Simulation summary

Within DFT-HSE06, a (001) slab of Ba5Bi2O2 (#12) (slab thickness = 15.5 Å) is found to have an average nearest-neighbor distance ⟨d_NN⟩ of 2.737 Å, a film thickness measured between the outermost atomic centers of 14.50 Å and a minimum interatomic distance of 2.431 Å.
Pt2Si3 (#194) was studied in DFT-PBEsol, where its density of states N(E) averaged over approximately E_F ± 0.4 eV equals 0.278 states/eV per atom.
Within DFT (LDA), cadmium on the calcium site (Cd_Ca) in Ca2RhAgN (#123) (site fraction 1/12) (remark: doubtful: it includes the strain energy of another functional's geometry) is found to have a substitution energy E_sub of 2.20 eV.
Within DFT-HSE06, a (100) slab of HfNb2B4 (#71) (slab thickness = 7.9 Å) is found to have a density of states N(E) averaged over approximately E_F ± 0.2 eV of 0.213 states/eV per atom.
Within SevenNet-0 (machine-learned potential), a (11-20) slab of Rh2Co5Ni (#160) (slab thickness = 6.4 Å) is found to have a surface energy σ of 2.34 J m⁻².
Mo substituting for Pt (next to 5 Se and 1 Te) in Ti2Pt2Se7Te (Pm) (1 in 4) was studied in r2SCAN+rVV10, where its density of states N(E) averaged over approximately E_F ± 0.4 eV equals 0.429 states/eV per atom.
Tantalum on the titanium site (Ta_Ti) in ZrTiSi2O8 (#8) (site fraction 1/4) was studied in MS-PBEl (remark: doubtful: the moment doesn't fit the electron count, so bands are partly filled on this k-mesh), where its total magnetization of the cell equals 0.767 μ_B and its maximum local spin moment equals 0.671 μ_B.
Co12HfTiSi8 (#187) was studied in AM05 (remark: doubtful: it includes the strain energy of another functional's geometry), where its ΔH_mix relative to Co6TiSi4 (P-6m2) and Co6HfSi4 (P-6m2) equals 0.251 meV/atom.
Within DFT (LDA), the neutral scandium vacancy (V_Sc) in ScInGaN3 (#12) (calculated in a cell of 24 atoms) (remark: doubtful: the moment doesn't fit the electron count, so bands are partly filled on this k-mesh) is found to have a total magnetization of the cell of 0.548 μ_B and a maximum local spin moment of 0.207 μ_B.
Within DFT-PBEsol, a (10-10) slab of CdSn3Se4 (#166) (slab thickness = 6.0 Å) (remark: doubtful: the gap is so narrow that the bands may be crossed or inverted) is found to have a calculated minimum vertical band gap of 0.454 eV.
SbAs3N4O4 (#1) was studied in DFT-PBEsol, where its bulk modulus K equals 33 GPa.
The (10-10) surface of Hf6ZnSn2 (P-62m) (13.2 Å film) was studied in DFT-r2SCAN, where its average nearest-neighbor distance ⟨d_NN⟩ equals 2.827 Å, its film thickness measured between the outermost atomic centers equals 11.42 Å and its minimum interatomic distance equals 2.653 Å.
A (100) slab of AgCuIn2S4 (#121) (slab thickness = 8.5 Å) was studied in DFT-r2SCAN, where its electron affinity equals 5.27 eV.
Within DFT-PBEsol, a (110) slab of MgTiIrGa (#216) (slab thickness = 15.3 Å) is found to have a calculated electronic band gap of 0.00 eV.
A (010) slab of Al5P4As (#8) (slab thickness = 7.8 Å) was studied in r2SCAN+D4, where its electron affinity equals 4.26 eV.
Ga7N3Sb4 (#146) was studied in DFT-PBEsol, where its formation enthalpy equals -0.04 eV/atom.
Within DFT-r2SCAN, hafnium on the titanium site (Hf_Ti) in TiNb2Ga4 (#139) (site fraction 1/4) is found to have an a of 6.502 Å, a lattice parameter c of 5.530 Å, a mean dopant-site bond length (CN = 4) of 2.826 Å and a volumetric strain based on volume per atom of 0.393 %.
Within DFT-r2SCAN, a (001) slab of ScAgSe2 (#19) (slab thickness = 19.6 Å) is found to have an ionization energy of 5.99 eV.
Hf6AlAs2 (P-62m) was studied in PET-OMat-S (machine-learned potential), where its Hill shear modulus equals 62.23 GPa, its modulus of elasticity (Hill average) equals 160.7 GPa, its elastic tensor component C11 equals 214.1 GPa, its elastic tensor component C12 equals 96.78 GPa, its elastic tensor component C13 equals 92.67 GPa and its elastic tensor component C33 equals 169.2 GPa.
Within DFT-PBEsol, a (110) slab of NbMo (#221) (slab thickness = 13.6 Å) is found to have a density of states N(E) averaged over approximately E_F ± 0.2 eV of 0.800 states/eV per atom.
Within DFT-HSE06, Hf5CdSi4 (#74) (two solute atoms far from each other) is found to have a density of states N(E) averaged over approximately E_F ± 0.4 eV of 0.406 states/eV per atom.
Within DFT-r2SCAN, a (100) slab of KHBr2 (#140) (slab thickness = 14.5 Å) is found to have an ionization energy of 7.01 eV.
Within r2SCAN+SOC, the (001) surface of Au2Ag (I4/mmm) (18.4 Å film) is found to have a surface energy σ of 0.94 J m⁻².
A slab cut parallel to the (001) plane of HfNb2Ge (thickness: approx. 8 Å, indexing: ordered cell, substitution: Ta for outermost Nb) was studied in DFT-PBEsol, where its density of states N(E) averaged over approximately E_F ± 0.2 eV equals 0.905 states/eV per atom.
Within DFT (LDA), a (11-20) slab of IrCo (#187) (slab thickness = 6.6 Å) is found to have a magnetic moment per atom of 0.96 μB/atom.
Within DFT-r2SCAN, Pd3Cu7 (#12) is found to have a density of states N(E) averaged over approximately E_F ± 0.2 eV of 0.298 states/eV per atom.
Within DFT-HSE06, a neutral Ta vacancy in FrRb2TaTe4 (I-42m) (32-atom cell, from the pure elements) (remark: doubtful: it includes the strain energy of another functional's geometry) is found to have a formation enthalpy of 4.65 eV.
Within WC, antimony on the silicon site (Sb_Si) in Sn2GeSi (#187) (site fraction 1/8) (remark: doubtful: it includes the strain energy of another functional's geometry) is found to have a substitution energy E_sub of 0.32 eV.
Bismuth on the selenium site (Bi_Se) (site 2 of 3) in SnPSe3 (#14) (site fraction 1/24) was studied in DFT-HSE06, where its substitution energy E_sub equals 1.51 eV.
Within DFT-HSE06, Mn5Fe3Co4Sn2Si2 (I-42m) (remark: doubtful: the cell isn't fully relaxed) is found to have a formation enthalpy of -0.06 eV/atom.
Within MACE-MPA-0 (machine-learned potential), Ba2IrNiZn6 (#166) is found to have a Hill shear modulus of 22.29 GPa, a modulus of elasticity (Hill average) of 58.34 GPa, an elastic tensor component C11 of 85.08 GPa, an elastic tensor component C12 of 25.76 GPa, an elastic tensor component C13 of 41.39 GPa and an elastic tensor component C33 of 70.57 GPa.
Sc13Cu11B2O26 (P1) (far pair) was studied in r2SCAN+rVV10, where its calculated widest gap in the density of states around E_F equals 1.028 eV and its calculated energy of the lowest unoccupied state relative to the highest occupied state equals 0.728 eV.